Computed values

Task: estimate the HSE result for trigonal La2O2Se (P-3m1).
Answer: calculated band gap 3.40 eV

Q: What does PBE0 give for orthorhombic BaPbF4 (Pmn21) (NSP calculation)?
A: The energy of formation is -3.22 eV/atom.